Within PBEsol ΔSCF on r²SCAN+rVV10 geometries, a surface Ge atom (bonded to 3 Ge, and to N of the adsorbate; 0.5 Å below the adsorbate-free surface's top heavy atom; one of 2 alike) beside intact adsorbed Sn(NMe2)4 on bare Ge(100), with buckled dimers (p(2×2)) (coverage 0.78 per nm²) (remark: its lab check passed, but had no case like this; a 3p hole stands in for the 3d one; at best metastable, as a reacted form is lower) is found to have a Ge 3d5/2 BE (vs. E_vac of the adsorbate-free surface, one-point calibration to experiment) of 34.11 eV and a germanium 3d5/2 core-electron binding energy shift (ΔCEBE) from the same level in the substrate of 0.28 eV.
A surface Ge atom (bonded to 2 Si and Ge, and to F of the adsorbate; 0.5 Å below the adsorbate-free surface's top heavy atom) beside reacted SF6 (split into F3S (on Ge), F (on Ge) and 2 × F (on Si)) on pristine Si0.5Ge0.5(100) with buckled dimers in a p(2×2) arrangement (coverage 0.82 per nm²) was studied in PBEsol ΔSCF on r²SCAN+rVV10 geometries (remark: its lab check passed, but had no case like this; one random arrangement of the alloy; a 3p hole stands in for the 3d one; other products may be lower), where its Ge 3d5/2 BE (vs. E_vac of the adsorbate-free surface, one-point calibration to experiment) equals 34.57 eV and its germanium 3d5/2 core-electron binding energy shift (ΔCEBE) from the same level in the substrate equals 0.64 eV.
Within r²SCAN ΔSCF on r²SCAN+rVV10 geometries, a Ge atom (in GeH3; bonded to 3 H, and to Pt of the surface) of the adsorbed product of the step GeH4 → GeH3* + H* on bare Pt(111) (coverage 0.94 per nm²) (remark: its lab check passed, but had no case like this; the program warned about the relaxation's electronic state; a 3p hole stands in for the 3d one; the product may have lower forms) is found to have a Ge 3d5/2 binding energy (referenced to the Fermi level, calibrated to one measured line) of 28.81 eV.